Computed values

Al3YN4 (Cm), Pd substitutional on Y, chemically ordered alloy by r²SCAN (remark: the spin is unsure) → on-site magnetic moment of Pd in the -1 charge state, integrated over the PAW sphere 0.97 μB, on-site magnetic moment of Pd in the -2 charge state, integrated over the PAW sphere 0.47 μB